{"formula": "the reaction Al(CH3)F2* → Al(CH3)F* + F* on Al/Ir-terminated IrAl(110)", "xc": "RPBE//rev-vdW-DF2", "remark": "this method puts whole depositions too far uphill", "ΔrE for separately adsorbed species [eV]": 0.61}
{"formula": "amorphous 1:4:1 indium-gallium-zinc oxide", "case": "In atom (with a share of the trapped electrons; neighbours O at 2.13, 2.25, 2.43 and 2.45 Å; nearest metal Zn at 2.62 Å; 3.02 Å from the defect) at interstitial H (charge -1; as a hydroxyl; nearest metals Ga at 2.4 Å, Zn at 2.5 Å, Zn at 2.5 Å, Ga at 2.8 Å and In at 3.0 Å)", "xc": "r²SCAN ΔSCF", "remark": "not checked against measurements; a learned potential made the glass; it may ionize in a larger cell; metals trap two of the electrons, and in HSE06 such forms are almost never as stable as charge +1; without the cell's charged background, about 0.2 eV higher per unit of positive charge", "ΔBE(In 3d) relative to the In mean in the defect-free film [eV]": -0.88}